First-principles data

| crystal | space group | system | functional | remark | result |
|---|---|---|---|---|---|
| V3Mo2Rh intermetallic | P4/mmm, tetragonal | (110) face, 6.4 Å film | LDA | - | D(E) averaged from about 0.2 eV below to about 0.2 eV above EF 1.150 states/eV per atom |
| gallium aluminum antimonide (Ga3AlSb4) | Pm, monoclinic | Ni-on-Al substitution, 1 in 4 | r2SCAN | - | cell length a 7.157 angstrom; unit cell dimension b 4.293 angstrom; lattice constant c 7.436 angstrom; avg. dopant–NN distance (4 neighbors) 2.500 angstrom; lattice volume change on a per-atom basis -1.477 % |
| tantalum dihydride (111) | Fm-3m, cubic | 5.2 Å film | PBEsol | - | E_vac − EF 4.43 eV |
| HfTiC2 | - | (100) film, about 10 Å thick ({110} on the underlying cubic axes), with Nb for the outermost Ti | HSE06 | - | calculated bandgap 0.00 eV |
| B3CsH3 | Fm-3m, cubic | neutral H vacancy, 28-atom cell | WC | - | calculated width of the largest electronic gap close to EF 1.294 eV; calculated ε(lowest unoccupied) − ε(highest occupied) 1.294 eV |
| yttrium iron fluoride (YFeF6) | C2/m, monoclinic | two-dimensional structure, 1 layer | PBEsol+DMFT | - | maximum dynamically screened moment of a d shell in the paramagnetic state 4.805 μB; highest instantaneous on-site magnetic moment of the d electrons 4.824 μB |
| Ba2CuO3 | Immm | S substituting for O (next to 2 Cu), 1 in 15 | r2SCAN | - | D(E) averaged from about 0.4 eV below to about 0.4 eV above EF 0.128 states/eV per atom |
| TiCoAl intermetallic | P6_3/mmc, hexagonal | Zn-on-Al substitution (site 1 of 2), 1 in 12 | r2SCAN+rVV10 | - | ΔE_sub 0.45 eV |
| C3NS3Sc8 | R-3m, rhombohedral | neutral C vacancy, 30-atom cell, from the pure elements | LDA | doubtful: it includes the strain energy of another functional's geometry | ΔEf 1.71 eV |
| calcium magnesium sulfide (Ca2MgS3) | Immm, orthorhombic | (010) face, 13.8 Å film | r2SCAN+D3(BJ) | - | surface energy 0.62 J m-2 |
| CuAg6Pd5Sn4 intermetallic | Fmm2, orthorhombic | - | SevenNet-0 (machine-learned potential) | - | B0 101 GPa |
| BaCuBi intermetallic | P-6m2, hexagonal | (11-20) face, 9.3 Å film | HSE06 | - | calculated lowest direct band-gap energy E_dir 0.784 eV |
| MnPd3Ga2 intermetallic | P4/mmm, tetragonal | (110) face, 8.9 Å film | HSE06 | - | magnetic moment per atom 0.77 μB/atom |
| Pb4SeTe3 | Pm, monoclinic | neutral Pb interstitial, 32-atom cell | PBEsol | - | calculated ε(lowest unoccupied) − ε(highest occupied) 0.000 eV |
| LaAu2Ag2 | I4/mmm | (101) surface, 11.5 Å film | optB88-vdW | - | D(E) averaged from about 0.2 eV below to about 0.2 eV above EF 0.464 states/eV per atom |
| Fe3Pt2Ni intermetallic | P4/mmm, tetragonal | (110) face, 5.6 Å film | HISS | - | D(E) averaged from about 0.2 eV below to about 0.2 eV above EF 0.267 states/eV per atom; spin polarization around the Fermi energy -19.31 %; maximum local spin moment 3.551 μB |